NaAg4F5 (space group I4/m) by DFT-HSE06 → computed minimum direct band gap 1.88 eV